Simulation summary

formula  space group  system  method  result
Mg2Y3Al  P-3m1, trigonal  in the unit cell of Mg2Y3In  DFT-PBEsol  mean density of states in a window of roughly ±0.2 eV centred on EF 0.982 states/eV per atom; modulus of rigidity (Hill average) 29.60 GPa; aggregate Young's modulus Y (VRH) 72.92 GPa; elastic stiffness coefficient c11 100.5 GPa; elastic stiffness coefficient c12 24.45 GPa; elastic stiffness coefficient c13 11.85 GPa
RhPd  I41/amd, tetragonal  +3% strain along [001], no Poisson relaxation  DFT-r2SCAN  mean density of states in a window of roughly ±0.2 eV centred on EF 1.749 states/eV per atom; ⟨vF⟩ 2.964 10⁵ m/s; strain energy 12.43 meV atom⁻¹; applied uniaxial stress (σ > 0 for tension) 8.964 GPa
PtIrGeSi  Pm, monoclinic  -  DFT-PBEsol  mean density of states in a window of roughly ±0.2 eV centred on EF 0.153 states/eV per atom
TaZn8  I4/mmm, tetragonal  -  DFT-PBEsol  mean density of states in a window of roughly ±0.2 eV centred on EF 0.290 states/eV per atom